We ran r2SCAN shifted to the HSE06 gap on Li4SrCu3F12 [Im-3] and found that its E<sub>onset</sub> (direct absorption, α = 10/μm) is 7.81 eV, its α at 589 nm (direct transitions only) is 0.00 per μm and its ideal PCE at 0.5 μm absorber thickness (direct transitions only) is 0.0 %.
When Li<sub>6</sub>CaI<sub>8</sub> [Fm-3m, cubic] is calculated with r2SCAN+rVV10 shifted to the HSE06 gap, the E<sub>onset</sub> (direct absorption, α = 10/μm) is 5.57 eV, the α at 589 nm (direct transitions only) is 0.00 per μm and the ideal PCE at 0.5 μm absorber thickness (direct transitions only) is 0.0 %.
We ran r2SCAN shifted to the HSE06 gap on Fr<sub>2</sub>KAgF<sub>6</sub> [Fm-3m, cubic] and found that its E<sub>onset</sub> (direct absorption, α = 10/μm) is 3.10 eV, its α at 589 nm (direct transitions only) is 0.00 per μm and its ideal PCE at 0.5 μm absorber thickness (direct transitions only) is 1.1 %.
When Rb<sub>2</sub>KCoH<sub>6</sub> [Fm-3m, cubic] is calculated with r2SCAN shifted to the HSE06 gap, the E<sub>onset</sub> (direct absorption, α = 10/μm) is 6.24 eV, the α at 589 nm (direct transitions only) is 0.00 per μm and the ideal PCE at 0.5 μm absorber thickness (direct transitions only) is 0.0 %.
When Fr2NiH6 [Fm-3m] is calculated with r2SCAN shifted to the HSE06 gap, the E<sub>onset</sub> (direct absorption, α = 10/μm) is 4.99 eV, the α at 589 nm (direct transitions only) is 0.00 per μm and the ideal PCE at 0.5 μm absorber thickness (direct transitions only) is 0.0 %.
We ran r2SCAN+U+rVV10 shifted to the HSE06 gap on Cs<sub>2</sub>TlMoBr<sub>6</sub> [Fm-3m, cubic] and found that its E<sub>onset</sub> (direct absorption, α = 10/μm) is 3.49 eV, its α at 589 nm (direct transitions only) is 0.00 per μm and its ideal PCE at 0.5 μm absorber thickness (direct transitions only) is 1.8 %.
When YIG garnet is calculated with r2SCAN+U shifted to the HSE06 gap, the E<sub>onset</sub> (direct absorption, α = 10/μm) is 4.14 eV, the α at 589 nm (direct transitions only) is 0.00 per μm and the ideal PCE at 0.5 μm absorber thickness (direct transitions only) is 0.1 %.
When CaCu<sub>3</sub>Ga<sub>2</sub>Nb<sub>2</sub>O<sub>12</sub> [Pn-3, cubic] is calculated with r2SCAN shifted to the HSE06 gap, the E<sub>onset</sub> (direct absorption, α = 10/μm) is 3.85 eV, the α at 589 nm (direct transitions only) is 0.00 per μm and the ideal PCE at 0.5 μm absorber thickness (direct transitions only) is 0.8 %.
We ran r2SCAN shifted to the HSE06 gap on Na<sub>2</sub>LiRhH<sub>4</sub> [Cmcm, orthorhombic] and found that its E<sub>onset</sub> (direct absorption, α = 10/μm) is 1.60 eV and its ideal PCE at 0.5 μm absorber thickness (direct transitions only) is 30.3 %.
We ran r2SCAN+rVV10 shifted to the HSE06 gap on Fr<sub>2</sub>KScBr<sub>6</sub> [Fm-3m, cubic] and found that its E<sub>onset</sub> (direct absorption, α = 10/μm) is 5.04 eV, its α at 589 nm (direct transitions only) is 0.00 per μm and its ideal PCE at 0.5 μm absorber thickness (direct transitions only) is 0.0 %.
We ran r2SCAN shifted to the HSE06 gap on NaCuS<sub>2</sub> [Pnnm, orthorhombic] and found that its E<sub>onset</sub> (direct absorption, α = 10/μm) is 2.05 eV and its ideal PCE at 0.5 μm absorber thickness (direct transitions only) is 15.1 %.
We ran r2SCAN+rVV10 shifted to the HSE06 gap on hydrogen [Pa-3, cubic] and found that its E<sub>onset</sub> (direct absorption, α = 10/μm) is 11.51 eV, its α at 589 nm (direct transitions only) is 0.00 per μm and its ideal PCE at 0.5 μm absorber thickness (direct transitions only) is 0.0 %.
When barium samarium niobate [Fm-3m, cubic] is calculated with r2SCAN shifted to the HSE06 gap, the E<sub>onset</sub> (direct absorption, α = 10/μm) is 5.42 eV, the α at 589 nm (direct transitions only) is 0.00 per μm and the ideal PCE at 0.5 μm absorber thickness (direct transitions only) is 0.0 %.
When K<sub>2</sub>TaSbO<sub>6</sub> [Fm-3m, cubic] is calculated with r2SCAN shifted to the HSE06 gap, the E<sub>onset</sub> (direct absorption, α = 10/μm) is 5.79 eV, the α at 589 nm (direct transitions only) is 0.00 per μm and the ideal PCE at 0.5 μm absorber thickness (direct transitions only) is 0.0 %.
When Tl<sub>2</sub>CdCoF<sub>6</sub> [R-3m, rhombohedral] is calculated with r2SCAN+U shifted to the HSE06 gap, the E<sub>onset</sub> (direct absorption, α = 10/μm) is 5.30 eV, the α at 589 nm (direct transitions only) is 0.00 per μm and the ideal PCE at 0.5 μm absorber thickness (direct transitions only) is 0.0 %.
We ran r2SCAN shifted to the HSE06 gap on Pb<sub>3</sub>CdF<sub>8</sub> [Pm-3m, cubic] and found that its E<sub>onset</sub> (direct absorption, α = 10/μm) is 6.04 eV, its α at 589 nm (direct transitions only) is 0.00 per μm and its ideal PCE at 0.5 μm absorber thickness (direct transitions only) is 0.0 %.
When Lu(BH<sub>4</sub>)<sub>3</sub> [Fm-3c, cubic] is calculated with r2SCAN shifted to the HSE06 gap, the E<sub>onset</sub> (direct absorption, α = 10/μm) is 6.20 eV, the α at 589 nm (direct transitions only) is 0.00 per μm and the ideal PCE at 0.5 μm absorber thickness (direct transitions only) is 0.0 %.
When Ba2 O6 Pb1 Pu1 [Fm-3m] is calculated with r2SCAN shifted to the HSE06 gap, the E<sub>onset</sub> (direct absorption, α = 10/μm) is 3.60 eV, the α at 589 nm (direct transitions only) is 0.00 per μm and the ideal PCE at 0.5 μm absorber thickness (direct transitions only) is 4.5 %.
When Sr<sub>2</sub>InNbO<sub>6</sub> [Fm-3m, cubic] is calculated with r2SCAN shifted to the HSE06 gap, the E<sub>onset</sub> (direct absorption, α = 10/μm) is 5.57 eV, the α at 589 nm (direct transitions only) is 0.00 per μm and the ideal PCE at 0.5 μm absorber thickness (direct transitions only) is 0.0 %.
When Ba<sub>2</sub>RhOF<sub>6</sub> [Cc, monoclinic] is calculated with r2SCAN shifted to the HSE06 gap, the E<sub>onset</sub> (direct absorption, α = 10/μm) is 1.83 eV and the ideal PCE at 0.5 μm absorber thickness (direct transitions only) is 25.5 %.
We ran r2SCAN shifted to the HSE06 gap on gallium fluoride [Pm-3m, cubic] and found that its E<sub>onset</sub> (direct absorption, α = 10/μm) is 8.39 eV, its α at 589 nm (direct transitions only) is 0.00 per μm and its ideal PCE at 0.5 μm absorber thickness (direct transitions only) is 0.0 %.
When K<sub>2</sub>LaIO<sub>6</sub> [Fm-3m, cubic] is calculated with r2SCAN shifted to the HSE06 gap, the E<sub>onset</sub> (direct absorption, α = 10/μm) is 5.88 eV, the α at 589 nm (direct transitions only) is 0.00 per μm and the ideal PCE at 0.5 μm absorber thickness (direct transitions only) is 0.0 %.
When Sr2CoTaO6 [Fm-3m] is calculated with r2SCAN+U shifted to the HSE06 gap, the E<sub>onset</sub> (direct absorption, α = 10/μm) is 4.45 eV, the α at 589 nm (direct transitions only) is 0.00 per μm and the ideal PCE at 0.5 μm absorber thickness (direct transitions only) is 0.0 %.
When LiCu<sub>3</sub>HfS<sub>4</sub> [P-43m, cubic] is calculated with r2SCAN shifted to the HSE06 gap, the E<sub>onset</sub> (direct absorption, α = 10/μm) is 3.98 eV, the α at 589 nm (direct transitions only) is 0.00 per μm and the ideal PCE at 0.5 μm absorber thickness (direct transitions only) is 2.3 %.